Computed values

Hg2As3Br (C2/c); r2SCAN+rVV10; EFG Vzz (Br): -5.41 ×10²¹ V/m²; Br-site field-gradient asymmetry parameter: 0.18; modulus of the bromine nuclear quadrupole coupling e²Qq/h: 40.4 MHz; highest-frequency Br NQR line: 20.3 MHz
spinel Y2MgS4 (Fd-3m); r²SCAN; EFG Vzz (Y): 0.47 ×10²¹ V/m²; Y-site field-gradient asymmetry parameter: 0.00; EFG Vzz (Mg): 0.00 ×10²¹ V/m²; EFG Vzz (S): 3.15 ×10²¹ V/m²; S-site field-gradient asymmetry parameter: 0.00; modulus of the sulfur nuclear quadrupole coupling e²Qq/h: 5.29 MHz
Zr2MnGa8 intermetallic (P4/mmm); r²SCAN; EFG Vzz (Zr): -1.10 ×10²¹ V/m²; Zr-site field-gradient asymmetry parameter: 0.00; modulus of the zirconium nuclear quadrupole coupling e²Qq/h: 4.66 MHz; highest-frequency Zr NQR line: 1.40 MHz; EFG Vzz (Mn): 2.04 ×10²¹ V/m²; Mn-site field-gradient asymmetry parameter: 0.00
Mn2PdPt intermetallic (I4/mmm); r²SCAN; EFG Vzz (Mn): -1.48 ×10²¹ V/m²; Mn-site field-gradient asymmetry parameter: 0.00; modulus of the manganese nuclear quadrupole coupling e²Qq/h: 11.8 MHz; highest-frequency Mn NQR line: 3.54 MHz; EFG Vzz (Pd): 5.55 ×10²¹ V/m²; Pd-site field-gradient asymmetry parameter: 0.00
Ra2SbI (R-3m); r2SCAN+rVV10; EFG Vzz (Ra): 10.4 ×10²¹ V/m²; Ra-site field-gradient asymmetry parameter: 0.00; EFG Vzz (Sb): 4.28 ×10²¹ V/m²; Sb-site field-gradient asymmetry parameter: 0.00; modulus of the antimony nuclear quadrupole coupling e²Qq/h: 56.2 MHz; highest-frequency Sb NQR line: 16.9 MHz
Yb(SeO3)F (P2_1/c); r²SCAN; EFG Vzz (Se): -36.1 ×10²¹ V/m²; Se-site field-gradient asymmetry parameter: 0.20; EFG Vzz (F): 4.29 ×10²¹ V/m²; F-site field-gradient asymmetry parameter: 0.53
CaSbAsO6 (P-31c); r²SCAN; EFG Vzz (O): -10.4 ×10²¹ V/m²; O-site field-gradient asymmetry parameter: 0.91; modulus of the oxygen nuclear quadrupole coupling e²Qq/h: 6.42 MHz; highest-frequency O NQR line: 1.72 MHz
Cr2TaO6 (chromium tantalum oxide) (P-31m); r2SCAN+U; EFG Vzz (Cr): 1.61 ×10²¹ V/m²; Cr-site field-gradient asymmetry parameter: 0.00; modulus of the chromium nuclear quadrupole coupling e²Qq/h: 5.85 MHz; highest-frequency Cr NQR line: 2.93 MHz; EFG Vzz (Ta): -5.91 ×10²¹ V/m²; Ta-site field-gradient asymmetry parameter: 0.00
SrMg4In4 intermetallic (P4_2/nmc); r²SCAN; EFG Vzz (Sr): -2.54 ×10²¹ V/m²; Sr-site field-gradient asymmetry parameter: 0.00; modulus of the strontium nuclear quadrupole coupling e²Qq/h: 18.7 MHz; highest-frequency Sr NQR line: 3.12 MHz; EFG Vzz (Mg): 0.61 ×10²¹ V/m²; Mg-site field-gradient asymmetry parameter: 0.47
Cs2U2TiS6 (cesium uranium titanium sulfide) (C2/m); r2SCAN+rVV10; EFG Vzz (Cs): -14.5 ×10²¹ V/m²; Cs-site field-gradient asymmetry parameter: 0.04; modulus of the cesium nuclear quadrupole coupling e²Qq/h: 1.21 MHz; highest-frequency Cs NQR line: 0.258 MHz; EFG Vzz (Ti): 3.26 ×10²¹ V/m²; Ti-site field-gradient asymmetry parameter: 0.36
Ta3V2Ga3 (P63/mcm); r²SCAN; EFG Vzz (Ta): 10.6 ×10²¹ V/m²; Ta-site field-gradient asymmetry parameter: 0.05; modulus of the tantalum nuclear quadrupole coupling e²Qq/h: 816 MHz; highest-frequency Ta NQR line: 175 MHz; EFG Vzz (V): -2.65 ×10²¹ V/m²; V-site field-gradient asymmetry parameter: 0.00
Ca2MgBiN (P4/mmm); r²SCAN; EFG Vzz (Ca): -7.09 ×10²¹ V/m²; Ca-site field-gradient asymmetry parameter: 0.09; modulus of the calcium nuclear quadrupole coupling e²Qq/h: 7.00 MHz; highest-frequency Ca NQR line: 1.50 MHz; EFG Vzz (Mg): -4.88 ×10²¹ V/m²; Mg-site field-gradient asymmetry parameter: 0.00
Sc3BiSb2 (Immm); r2SCAN+rVV10; EFG Vzz (Bi): -3.21 ×10²¹ V/m²; Bi-site field-gradient asymmetry parameter: 0.20; modulus of the bismuth nuclear quadrupole coupling e²Qq/h: 32.8 MHz; highest-frequency Bi NQR line: 5.45 MHz; EFG Vzz (Sb): 0.74 ×10²¹ V/m²; Sb-site field-gradient asymmetry parameter: 0.06
CsAuThTe3 (cesium gold thorium telluride) (Cmcm); r2SCAN+rVV10; EFG Vzz (Cs): 3.12 ×10²¹ V/m²; Cs-site field-gradient asymmetry parameter: 0.54; modulus of the cesium nuclear quadrupole coupling e²Qq/h: 0.259 MHz; highest-frequency Cs NQR line: 0.054 MHz; EFG Vzz (Th): 8.55 ×10²¹ V/m²; Th-site field-gradient asymmetry parameter: 0.42
KPb2(CO3)2F (P6_3/mmc); r2SCAN+rVV10; EFG Vzz (F): 8.98 ×10²¹ V/m²; F-site field-gradient asymmetry parameter: 0.00
BaCuBiSb (barium copper bismuth antimonide) (P4/nmm); r2SCAN+rVV10; EFG Vzz (Sb): 6.27 ×10²¹ V/m²; Sb-site field-gradient asymmetry parameter: 0.00; modulus of the antimony nuclear quadrupole coupling e²Qq/h: 82.3 MHz; highest-frequency Sb NQR line: 24.7 MHz